DFT results

Crystal & Case & Functional & Remark & Result \\
\hline
oxygen interstitial near the heterointerface of an amorphous Al$_{2}$O$_{3}$ film on amorphous InGaZnO$_{4}$ & depth of 0.5 Å in amorphous InGaZnO$_{4}$ from interface 1, 1 O neighbor(s) in charge state +2, 2 Ga and 1 Zn neighbor(s) in charge state -2 & HSE06 & one site in one model; a metastable level; includes a wider rearrangement of the stack; the defect moves or rebonds away from this site; not converged with the cell's size; this method missed its lab check & transition level above valence band of amorphous InGaZnO4 (+1/-2) 1.43 eV; transition level above valence band of amorphous InGaZnO4 (-1/-2) 1.04 eV; transition level below conduction band of amorphous InGaZnO4 (-1/-2) 1.58 eV; transition level above valence band of amorphous Al2O3 (-1/-2) 0.65 eV; transition level below conduction band of amorphous Al2O3 (-1/-2) 4.79 eV \\
an O vacancy with added S near the interface of amorphous SiO2 on amorphous InGaZnO4 (model 2) & 1.7 Å into the amorphous SiO2 from interface 1 & r2SCAN & one site in one model; a metastable level in HSE06; the same calculation in HSE06 missed its lab check & transition level above valence band of amorphous InGaZnO4 (+2/+1) 1.02 eV; transition level above valence band of amorphous InGaZnO4 (+1/0) 0.13 eV \\
an O vacancy with added H near the interface of amorphous HfO2 on amorphous InGaZnO4 & 1.9 Å into the amorphous HfO2 from interface 1 & r2SCAN & one site in one model; one charge is only metastable; the passivant doesn't stay bonded at the defect; includes a wider rearrangement of the stack; the same calculation in HSE06 missed its lab check & transition level above valence band of amorphous InGaZnO4 (+3/+1) 2.97 eV \\